Computed values

RhZnSr₃O₆ (No. 167), (101̄1) surface, O termination above SrZn by r2SCAN -> vacuum work function 3.74 eV